Calculations on Y2ScGaN4 (space group Pmmm) with r²SCAN+SOC yield a mean electron effective mass of 0.23 m_e.

With r²SCAN, we obtain for Ca2PH (space group P-3m1) a mean electron effective mass of 0.74 m_e.

With HSE06+D3(BJ), we obtain for BaSe2O6 (space group R3) a mean electron effective mass of 1.68 m_e.

With r²SCAN, we obtain for CaB2O4 (space group Cccm) a mean electron effective mass of 1.20 m_e.

With r²SCAN+D3(BJ), we obtain for Sr2K3TlO4 (space group Cm) a mean electron effective mass of 1.14 m_e.

Calculations on Cu2ZnSiSe2Te2 (space group Fmm2) with r²SCAN yield a mean electron effective mass of 0.23 m_e.

Calculations on Rb2MgThSe4 (space group P2/m) with r²SCAN+D3(BJ)+SOC yield a mean electron effective mass of 0.74 m_e.

Calculations on BaCaScNbO6 (space group F-43m) with LDA yield a mean electron effective mass of 0.58 m_e.

With r²SCAN+D3(BJ)-ATM, we obtain for Li2Ca4PNSe2 (space group I4/mmm) a mean electron effective mass of 0.34 m_e.

With BLYP, we obtain for InAsO4 (space group Cmmm) (remark: doubtful: the gap is so narrow that the bands may be inverted) a mean electron effective mass of 0.18 m_e.

With LDA, we obtain for ordered Mg0.75Zn0.25Se (space group Amm2) a mean electron effective mass of 0.16 m_e.

With GGA-PBEsol, we obtain for Mg2PtO4 (space group Cmmm) (remark: doubtful) a mean electron effective mass of 0.75 m_e.